Computed values

[G0W0@r²SCAN, before the exciton] Ba2Sr2O(O2)3 (Pmma): one-shot GW bandgap before subtracting the exciton binding energy = 5.42 eV
[G0W0@r²SCAN, before the exciton] SrSn3Nb8O24 (C2): one-shot GW bandgap before subtracting the exciton binding energy = 3.39 eV